First-principles data

Pt2Zn2Ga [P-3m1] by DFT (r2SCAN) → unscreened Drude plasma energy 6.89 eV, minimum unscreened ħω_p over polarizations 6.02 eV, position of the lowest plasmon resonance 13.95 eV, plasmonic figure of merit −ε′/ε″ at 633 nm 0.92, solar absorptance of an opaque sample 30 %, light transmittance τ_v of a 10 nm layer 38 %
Rb2NaHoCl6 [I4/m] by r2SCAN+rVV10 shifted to the HSE06 gap → static refractive index n(0) 1.65, high-frequency dielectric constant 2.73, refractive index at 589 nm 1.67, birefringence Δn at long wavelengths 0.005, optical anisotropy Δn (589 nm) 0.005, Abbe number V_d 45
potassium trithionate (K2S3O6) [Pnma] by r2SCAN shifted to the HSE06 gap → static refractive index n(0) 1.64, high-frequency dielectric constant 2.70, refractive index at 589 nm 1.67, birefringence Δn at long wavelengths 0.103, optical anisotropy Δn (589 nm) 0.114, Abbe number V_d 44; vs experiment: refractive index = 1.5641 (K5_1 type, at 589 nm, middle principal value)
Sn2SiSe4 [P2_1/c] by r2SCAN+rVV10 → principal EFG component V_zz at the Si site 0.53 ×10²¹ V/m², η of the EFG at Si 0.80
YSc2MgRh4 [R-3m] by DFT (r2SCAN) → DOS at the Fermi level 0.30 per eV per atom
LaScO2Te [Cmcm] by r2SCAN shifted to the HSE06 gap → calculated absorption onset relative to the band gap 0.48 eV, lowest photon energy with direct absorption coefficient α_dir ≥ 10 μm⁻¹ 2.80 eV, α at 589 nm (direct transitions only) 0.00 per μm, limiting efficiency of a 0.5-micrometre-thick solar cell based on the direct absorption spectrum 9.6 %
CuVS2 [R3m] by DFT (r2SCAN) → n-type DOS effective mass 4.9 m0, N_C (300 K) 2.7e+20 cm^-3, energy separation to the next conduction band of the same spin 0.28 eV, m_h* 3.2 m0, density of states effective mass of holes 4.9 m0, hole effective density of states (Nv) at 300 K 2.8e+20 cm^-3
C9H12Cu2N8O3 [P-1] by r2SCAN+rVV10 → n-type DOS effective mass 16 m0, N_C (300 K) 1.6e+21 cm^-3, energy separation to the next conduction band of the same spin 0.00 eV, energy separation to the opposite-spin conduction band minimum 0.02 eV, density of states effective mass of holes 12 m0, hole effective density of states (Nv) at 300 K 9.8e+20 cm^-3
Sr6Ag5 [Immm] by DFT (r2SCAN) → modulus of elasticity in shear 11.3 GPa, E 29.6 GPa, Poisson's ratio ν 0.31, calculated density 4.97 g/cm³, modulus of hydrostatic compression 26.4 GPa, universal anisotropic index 0.27
Sc3MgO [Cm] by DFT (r2SCAN) → stiffness matrix element C11 145 GPa, stiffness matrix element C12 45.1 GPa, stiffness matrix element C13 26.1 GPa, stiffness matrix element C22 164 GPa, stiffness matrix element C23 32.4 GPa, stiffness matrix element C33 169 GPa
C10H12Cl2N2Si [C2/c] by r2SCAN+rVV10 → number of electrons in occupied 2p states per N atom 3.5, nitrogen 2p band centre (filled states only, valence band top at zero) -5.11 eV, number of electrons in occupied 1s states per H atom 0.8, hydrogen 1s band centre (filled states only, valence band top at zero) -4.83 eV, number of electrons in occupied 3p states per Si atom 1.8, silicon 3p band centre (filled states only, valence band top at zero) -3.27 eV
Y6MgNi2 [Immm] by DFT (r2SCAN) → number of electrons in occupied 4d states per Y atom 2.2, centre of gravity of the occupied Y 4d states with respect to the Fermi energy -1.30 eV, number of electrons in occupied 3d states per Ni atom 8.9, centre of gravity of the occupied Ni 3d states with respect to the Fermi energy -2.02 eV